Relaxed structures from a DFT study of W on Si's site at the C core of the 90° Shockley partial in SiC (F-43m)

They can include metastable forms and reference structures, such as a clean host or a free molecule. Learned potentials proposed many of the starting structures, and made any amorphous part.

The defect in the dipole's cell (C288Si287W, charge -2), relaxed in r2SCAN:
576
Lattice="15.0888 -15.1411 0.0158 16.9147 15.1411 -0.0209 0 0 12.3218" pbc="T T T"
C 15.71 -12.928 0.02
Si 17.457 -12.289 0.018
C 12.062 -10.407 0.016
C 17.393 -10.404 0.01
Si 13.839 -9.775 0.014
C 8.446 -7.873 0.016
C 13.823 -7.881 0.008
Si 15.604 -7.254 0.005
Si 22.658 -4.832 0.005
Si 6.6 -4.697 0.013
C 27.806 -2.875 0.034
C 6.524 -2.805 0.009
Si 2.871 -2.198 0.018
C 2.616 -0.311 0.04
C 14.294 -0.314 -0.002
C 29.326 -0.324 0.005
Si 0.809 0.32 0.018
Si 27.485 0.282 0.044
Si 6.053 0.357 0.02
C 27.272 2.188 0.014
Si 23.564 2.758 0.028
Si 29.046 2.834 0.005
Si 12.829 2.897 -0.006
C 18.159 4.731 -0.006
C 23.563 4.69 0.007
C 12.868 4.765 -0.001
Si 19.958 5.346 -0.002
Si 25.364 5.342 0.005
Si 14.632 5.379 -0.004
C 19.969 7.249 -0.001
C 14.634 7.26 0.001
Si 11.098 7.86 0.01
Si 16.399 7.889 -0.002
Si 21.758 7.884 0.004
C 11.066 9.726 0.031
C 16.358 9.778 -0.001
C 21.73 9.788 -0.003
Si 12.805 10.387 0.013
Si 18.124 10.408 -0.004
C 18.026 12.298 -0.005
Si 14.442 12.928 0.003
Si 24.396 -2.404 0.054
C 24.434 -0.592 0.09
Si 10.916 0.496 0.135
Si 8.818 0.501 1.165
C 9.407 -2.733 1.449
C 20.031 -10.373 1.53
C 11.14 -7.868 1.549
C 16.486 -7.889 1.545
C 21.772 -7.891 1.531
Si 18.253 -7.258 1.541
Si 23.544 -7.296 1.542
Si 12.934 -7.243 1.55
C 23.53 -5.451 1.546
C 18.276 -5.382 1.539
C 7.548 -5.296 1.548
C 12.965 -5.346 1.547
Si 20.048 -4.77 1.538
Si 9.366 -4.66 1.51
Si 14.768 -4.726 1.543
C 20.12 -2.898 1.532
C 14.874 -2.837 1.543
Si 21.892 -2.303 1.547
Si 11.337 -2.151 1.523
Si 16.691 -2.205 1.533
C 22.156 -0.454 1.522
C 16.937 -0.32 1.519
Si 18.775 0.299 1.491
Si 30.174 0.315 1.545
C 3.262 2.225 1.539
C 13.651 2.221 1.535
C 18.973 2.193 1.518
C 8.452 2.315 1.465
Si 15.431 2.849 1.532
Si 20.815 2.785 1.52
Si 4.984 2.899 1.519
Si 10.204 2.944 1.521
C 15.498 4.739 1.535
C 20.858 4.7 1.531
C 26.281 4.714 1.544
C 10.222 4.793 1.532
Si 6.698 5.396 1.504
Si 11.991 5.384 1.536
Si 17.28 5.366 1.534
C 11.986 7.248 1.545
C 22.671 7.249 1.544
C 17.291 7.26 1.537
Si 13.744 7.883 1.54
Si 19.072 7.887 1.537
C 13.705 9.761 1.545
C 19.039 9.786 1.538
Si 15.454 10.404 1.539
Si 20.819 10.428 1.537
C 15.361 12.289 1.536
Si 17.102 12.932 1.533
C 16.893 14.823 1.532
C 13.057 -12.928 1.564
Si 14.815 -12.295 1.561
C 14.741 -10.405 1.554
Si 11.151 -9.777 1.558
Si 16.505 -9.773 1.55
Si 7.547 -7.23 1.559
Si 25.27 -4.801 1.599
C 3.823 -2.815 1.56
Si 26.922 -2.223 1.592
Si 5.609 -2.147 1.572
C 26.718 -0.374 1.597
C 5.338 -0.26 1.617
C 11.758 -0.299 1.586
Si 3.482 0.34 1.571
Si 13.503 0.328 1.554
C 24.499 2.202 1.584
Si 26.333 2.79 1.562
Si 22.666 5.32 1.553
C 25.213 -2.926 1.651
W 24.308 0.151 1.761
C 9.094 -0.279 2.893
Si 8.6 -2.107 3.022
Si 21.372 0.239 3.006
Si 7.582 2.943 3.014
C 7.582 4.796 3.039
C 15.718 -12.927 3.102
Si 17.466 -12.289 3.099
C 12.067 -10.403 3.098
C 17.396 -10.406 3.09
Si 13.843 -9.772 3.094
Si 19.149 -9.765 3.081
C 8.445 -7.877 3.098
C 13.826 -7.881 3.089
C 19.127 -7.896 3.08
Si 15.606 -7.253 3.085
Si 20.89 -7.282 3.075
Si 10.239 -7.224 3.086
C 15.638 -5.367 3.082
C 20.892 -5.431 3.078
C 10.255 -5.299 3.072
Si 22.657 -4.857 3.085
Si 12.078 -4.701 3.086
Si 17.422 -4.736 3.078
Si 6.651 -4.639 3.095
C 22.653 -3.044 3.087
C 17.522 -2.853 3.075
C 27.839 -2.89 3.104
C 12.16 -2.804 3.094
C 6.643 -2.671 3.095
Si 2.865 -2.2 3.095
Si 14.021 -2.19 3.085
Si 19.312 -2.229 3.068
C 2.628 -0.309 3.096
C 14.296 -0.309 3.105
C 19.543 -0.345 3.054
C 29.369 -0.321 3.093
Si 0.826 0.321 3.087
Si 10.87 0.346 3.088
Si 16.104 0.32 3.075
Si 27.53 0.296 3.066
C 21.681 2.142 3.075
C 11.018 2.237 3.055
C 16.289 2.212 3.069
C 27.286 2.198 3.098
C 5.825 2.347 3.071
Si 23.556 2.729 3.142
Si 18.095 2.835 3.06
Si 29.055 2.84 3.085
Si 12.795 2.854 3.069
C 12.849 4.737 3.075
C 18.164 4.733 3.069
C 23.565 4.672 3.11
Si 19.964 5.35 3.07
Si 25.365 5.336 3.086
Si 9.345 5.397 3.067
Si 14.622 5.365 3.074
C 9.338 7.249 3.073
C 14.627 7.249 3.078
C 19.979 7.261 3.074
Si 11.102 7.86 3.085
Si 16.395 7.884 3.076
Si 21.773 7.9 3.079
C 11.08 9.718 3.101
C 16.356 9.773 3.078
C 21.761 9.826 3.076
Si 12.819 10.379 3.088
Si 18.121 10.406 3.076
C 18.023 12.296 3.073
Si 14.464 12.929 3.078
Si 6.016 0.496 3.219
Si 24.326 -2.347 3.271
C 23.801 -0.592 3.847
Si 8.11 0.506 4.251
C 22.27 -0.519 4.433
C 8.441 2.316 4.548
Si 14.819 -12.296 4.645
C 14.741 -10.406 4.636
C 20.031 -10.369 4.63
Si 11.153 -9.775 4.636
Si 16.507 -9.773 4.631
C 11.139 -7.869 4.627
C 16.486 -7.889 4.626
C 21.777 -7.888 4.616
Si 18.254 -7.257 4.62
Si 23.546 -7.289 4.63
Si 7.544 -7.232 4.636
Si 12.933 -7.245 4.626
C 12.966 -5.351 4.621
C 18.277 -5.383 4.619
C 23.543 -5.44 4.635
C 7.547 -5.3 4.634
Si 20.049 -4.774 4.615
Si 9.362 -4.663 4.623
Si 14.768 -4.729 4.622
C 20.115 -2.907 4.614
C 3.805 -2.834 4.629
C 14.875 -2.843 4.619
C 9.399 -2.735 4.62
Si 21.883 -2.341 4.605
Si 26.965 -2.266 4.638
Si 11.294 -2.154 4.65
Si 16.686 -2.205 4.612
Si 5.574 -2.148 4.632
C 26.769 -0.375 4.596
C 16.927 -0.32 4.612
Si 13.439 0.339 4.64
Si 18.731 0.308 4.587
Si 30.2 0.316 4.621
C 3.256 2.226 4.63
C 13.64 2.222 4.613
C 18.954 2.201 4.603
Si 15.429 2.846 4.608
Si 20.786 2.808 4.596
Si 26.352 2.811 4.643
Si 4.981 2.905 4.623
Si 10.199 2.898 4.594
C 15.496 4.737 4.613
C 20.847 4.715 4.613
C 26.285 4.718 4.628
C 10.218 4.764 4.602
Si 22.655 5.331 4.631
Si 6.7 5.395 4.591
Si 11.986 5.372 4.615
Si 17.279 5.362 4.61
C 11.984 7.24 4.623
C 17.289 7.256 4.615
C 22.666 7.255 4.622
Si 13.745 7.873 4.619
Si 19.071 7.882 4.615
C 13.71 9.747 4.623
C 19.035 9.778 4.615
Si 15.459 10.398 4.62
Si 20.813 10.418 4.615
C 15.371 12.285 4.619
Si 17.112 12.931 4.617
C 16.922 14.825 4.619
C 13.058 -12.93 4.65
Si 25.3 -4.83 4.668
C 25.291 -2.989 4.716
C 5.165 -0.286 4.686
C 11.575 -0.27 4.69
Si 3.421 0.332 4.656
C 24.572 2.13 4.714
Si 25.001 0.233 4.95
C 7.825 -0.286 5.962
Si 21.471 0.245 6.019
Si 19.316 -2.225 6.14
Si 8.32 -2.14 6.095
C 19.602 -0.343 6.091
Si 16.089 0.323 6.144
Si 27.569 0.262 6.129
C 21.685 2.151 6.117
C 5.876 2.252 6.147
C 11.075 2.341 6.149
Si 18.085 2.838 6.143
Si 7.591 2.928 6.101
C 7.581 4.783 6.125
Si 9.347 5.381 6.142
C 9.34 7.232 6.149
C 15.718 -12.927 6.187
Si 17.463 -12.286 6.182
C 12.057 -10.412 6.179
C 17.398 -10.399 6.172
Si 13.837 -9.777 6.176
Si 19.149 -9.745 6.163
C 8.441 -7.88 6.178
C 13.82 -7.883 6.169
C 19.135 -7.874 6.161
Si 15.604 -7.254 6.166
Si 20.904 -7.259 6.156
Si 10.238 -7.24 6.166
C 15.636 -5.367 6.163
C 20.922 -5.389 6.158
C 10.267 -5.328 6.152
Si 22.696 -4.793 6.17
Si 6.599 -4.697 6.173
Si 12.086 -4.714 6.162
Si 17.421 -4.735 6.158
C 22.749 -2.913 6.167
C 27.845 -2.915 6.179
C 6.523 -2.805 6.17
C 12.189 -2.825 6.159
C 17.521 -2.849 6.154
Si 2.875 -2.199 6.182
Si 14.026 -2.198 6.158
C 2.627 -0.311 6.209
C 14.289 -0.314 6.159
C 29.372 -0.336 6.161
Si 0.827 0.321 6.191
Si 6.053 0.357 6.182
C 16.281 2.212 6.15
C 27.274 2.161 6.183
Si 23.542 2.75 6.193
Si 29.048 2.832 6.171
Si 12.829 2.897 6.154
C 18.157 4.733 6.152
C 23.551 4.68 6.173
C 12.869 4.764 6.156
Si 19.955 5.349 6.154
Si 25.352 5.332 6.164
Si 14.632 5.378 6.156
C 14.634 7.258 6.161
C 19.967 7.251 6.158
Si 11.104 7.847 6.169
Si 16.4 7.887 6.158
Si 21.757 7.884 6.161
C 11.081 9.705 6.193
C 16.36 9.774 6.161
C 21.729 9.788 6.157
Si 12.823 10.358 6.165
Si 18.125 10.406 6.158
C 18.03 12.295 6.16
Si 14.469 12.91 6.16
Si 24.52 -2.323 6.294
Si 10.916 0.494 6.295
C 25.066 -0.507 6.759
Si 8.819 0.499 7.325
C 26.583 -0.493 7.522
C 9.406 -2.735 7.61
C 22.128 -0.389 7.604
Si 18.747 0.307 7.648
C 8.452 2.313 7.625
C 13.057 -12.934 7.726
Si 14.816 -12.296 7.724
C 14.739 -10.407 7.715
C 20.032 -10.373 7.691
Si 11.129 -9.804 7.717
Si 16.505 -9.772 7.711
C 11.127 -7.886 7.71
C 16.487 -7.888 7.706
C 21.773 -7.891 7.692
Si 12.925 -7.253 7.71
Si 18.256 -7.253 7.701
Si 23.544 -7.303 7.701
Si 7.543 -7.231 7.718
C 23.537 -5.46 7.705
C 12.959 -5.354 7.707
C 18.282 -5.374 7.697
C 7.547 -5.298 7.709
Si 20.056 -4.758 7.695
Si 9.365 -4.662 7.671
Si 14.764 -4.729 7.703
C 20.132 -2.877 7.684
C 3.823 -2.816 7.724
C 14.868 -2.839 7.704
Si 21.906 -2.279 7.685
Si 26.955 -2.33 7.723
Si 11.335 -2.152 7.685
Si 16.683 -2.205 7.693
Si 5.61 -2.148 7.734
C 11.758 -0.3 7.748
C 16.925 -0.319 7.68
Si 3.486 0.34 7.738
Si 13.503 0.328 7.716
Si 30.173 0.312 7.705
C 3.265 2.225 7.703
C 13.651 2.221 7.696
C 18.96 2.197 7.678
Si 26.265 2.724 7.714
Si 15.431 2.849 7.695
Si 20.794 2.797 7.677
Si 4.986 2.9 7.681
Si 10.205 2.941 7.682
C 15.498 4.739 7.697
C 20.848 4.706 7.693
C 26.243 4.667 7.701
C 10.223 4.789 7.693
Si 22.654 5.328 7.712
Si 6.698 5.395 7.665
Si 11.993 5.377 7.697
Si 17.28 5.365 7.696
C 11.989 7.237 7.707
C 17.29 7.259 7.7
C 22.666 7.253 7.703
Si 13.746 7.875 7.704
Si 19.072 7.886 7.699
C 13.708 9.752 7.711
C 19.039 9.784 7.701
Si 15.458 10.396 7.704
Si 20.819 10.427 7.698
C 15.365 12.281 7.703
Si 17.105 12.929 7.699
C 16.89 14.82 7.701
Si 25.286 -4.849 7.764
C 25.258 -3.011 7.837
C 5.34 -0.26 7.781
C 24.373 2.107 7.781
Si 23.876 0.228 7.949
C 9.094 -0.28 9.054
Si 19.148 -9.765 9.241
C 13.819 -7.889 9.248
C 19.126 -7.895 9.24
Si 15.602 -7.257 9.245
Si 20.889 -7.282 9.234
Si 10.235 -7.229 9.247
C 15.636 -5.369 9.241
C 20.892 -5.428 9.234
C 10.254 -5.303 9.233
Si 22.657 -4.86 9.234
Si 12.076 -4.704 9.247
Si 17.421 -4.736 9.237
C 22.659 -3.038 9.217
C 17.521 -2.852 9.231
Si 14.02 -2.191 9.248
Si 19.309 -2.228 9.222
Si 8.6 -2.107 9.183
C 19.534 -0.34 9.204
C 29.271 -0.335 9.205
Si 10.87 0.346 9.25
Si 16.104 0.32 9.242
Si 21.33 0.256 9.155
Si 27.396 0.264 9.175
C 21.659 2.15 9.238
C 11.019 2.236 9.217
C 16.289 2.211 9.233
C 27.244 2.165 9.235
C 5.826 2.346 9.232
Si 18.093 2.835 9.228
Si 29.032 2.82 9.235
Si 7.582 2.94 9.174
Si 12.795 2.853 9.232
C 12.849 4.736 9.239
C 18.163 4.732 9.233
C 7.581 4.793 9.199
Si 19.962 5.349 9.237
Si 25.351 5.33 9.245
Si 9.345 5.391 9.228
Si 14.622 5.365 9.239
C 9.337 7.241 9.233
C 14.626 7.249 9.245
C 19.978 7.26 9.238
Si 16.395 7.883 9.241
Si 21.771 7.902 9.242
C 16.354 9.772 9.244
C 21.761 9.827 9.237
Si 18.12 10.404 9.241
C 18.021 12.294 9.239
Si 14.45 12.918 9.237
C 15.717 -12.928 9.263
Si 17.465 -12.289 9.261
C 12.05 -10.421 9.255
C 17.395 -10.406 9.25
Si 13.833 -9.782 9.253
C 8.441 -7.881 9.256
Si 6.651 -4.639 9.256
C 27.829 -2.896 9.279
C 12.159 -2.806 9.255
C 6.643 -2.672 9.256
Si 2.863 -2.201 9.259
C 2.623 -0.31 9.26
C 14.296 -0.31 9.268
Si 0.818 0.321 9.252
Si 23.526 2.766 9.306
C 23.545 4.688 9.27
Si 11.106 7.84 9.25
C 11.085 9.687 9.27
Si 12.815 10.364 9.257
Si 24.34 -2.36 9.36
Si 6.018 0.496 9.382
C 23.825 -0.525 9.711
Si 8.111 0.505 10.413
C 22.305 -0.529 10.518
Si 21.883 -2.353 10.74
C 8.442 2.316 10.71
C 13.039 -12.935 10.798
Si 14.807 -12.302 10.799
C 14.735 -10.411 10.794
C 20.028 -10.372 10.79
Si 11.151 -9.777 10.796
Si 16.502 -9.777 10.79
C 11.139 -7.87 10.786
C 16.483 -7.892 10.785
C 21.771 -7.894 10.774
Si 18.251 -7.26 10.78
Si 23.54 -7.297 10.786
Si 7.544 -7.23 10.798
Si 12.933 -7.246 10.787
C 23.528 -5.45 10.788
C 12.966 -5.352 10.782
C 18.273 -5.384 10.777
C 7.548 -5.3 10.795
Si 20.044 -4.777 10.772
Si 25.284 -4.842 10.814
Si 9.363 -4.663 10.784
Si 14.769 -4.729 10.783
C 25.248 -3.001 10.84
C 20.112 -2.904 10.761
C 3.805 -2.834 10.791
C 14.879 -2.843 10.78
C 9.4 -2.735 10.781
Si 26.921 -2.258 10.811
Si 11.294 -2.154 10.811
Si 16.691 -2.206 10.775
Si 5.574 -2.149 10.793
C 26.698 -0.362 10.771
C 5.164 -0.286 10.847
C 16.939 -0.321 10.776
Si 3.42 0.331 10.816
Si 13.44 0.339 10.803
Si 18.748 0.306 10.761
Si 30.13 0.311 10.771
C 3.256 2.224 10.79
C 13.64 2.222 10.777
C 18.958 2.199 10.771
C 24.553 2.158 10.835
Si 15.429 2.845 10.773
Si 20.789 2.801 10.776
Si 26.34 2.815 10.799
Si 4.98 2.904 10.783
Si 10.199 2.898 10.756
C 15.496 4.736 10.777
C 20.848 4.711 10.781
C 26.282 4.719 10.782
C 10.218 4.763 10.764
Si 22.653 5.341 10.797
Si 6.698 5.391 10.75
Si 11.986 5.371 10.781
Si 17.28 5.362 10.775
C 11.984 7.238 10.792
C 17.29 7.255 10.779
C 22.665 7.261 10.785
Si 13.742 7.877 10.787
Si 19.071 7.882 10.779
C 13.702 9.756 10.796
C 19.035 9.778 10.778
Si 15.452 10.403 10.785
Si 20.814 10.418 10.777
C 15.355 12.292 10.783
Si 17.098 12.932 10.778
C 16.879 14.825 10.766
C 11.576 -0.269 10.852
Si 24.908 0.279 10.911
C 7.826 -0.286 12.124
Si 21.567 0.22 12.234
Si 19.144 -9.752 12.323
C 19.125 -7.885 12.321
Si 20.891 -7.275 12.316
Si 10.243 -7.234 12.327
C 15.637 -5.366 12.324
C 20.895 -5.416 12.317
C 10.27 -5.324 12.312
Si 12.089 -4.711 12.323
Si 17.422 -4.737 12.32
C 22.666 -2.987 12.316
C 17.528 -2.851 12.314
C 12.192 -2.823 12.32
Si 14.03 -2.197 12.32
Si 19.328 -2.228 12.305
Si 8.321 -2.14 12.256
C 19.642 -0.352 12.255
Si 16.097 0.321 12.308
C 21.717 2.136 12.29
C 16.284 2.211 12.313
C 5.876 2.252 12.308
C 11.074 2.343 12.311
Si 18.09 2.835 12.31
Si 7.591 2.929 12.262
C 7.58 4.784 12.285
Si 9.346 5.384 12.303
C 9.337 7.237 12.31
